When the (010) surface of TaNiP in Pnma (7.1 Å film) is calculated with r2SCAN+rVV10, the near-Fermi-level density of states (DOS, window half-width ≈ 0.2 eV) is 0.532 states/eV per atom.

When Ti2WRh in P4/mmm is calculated with HSE06 hybrid DFT, the near-Fermi-level density of states (DOS, window half-width ≈ 0.2 eV) is 0.435 states/eV per atom and the average band velocity magnitude at EF is 5.337 10⁵ m/s.